First-principles data

r²SCAN run on orthorhombic Au₂BaO₂ (Fddd) finished: calculated max. energy gap near E_F = 1.968 eV, calculated energy gap between occupied and unoccupied states = 1.968 eV
PBEsol run on tetragonal Hg₂LiS₄Tl (I4̄2m), mercury-site antimony, 1/8 substitution finished: calculated max. energy gap near E_F = 0.274 eV, calculated energy gap between occupied and unoccupied states = 0.000 eV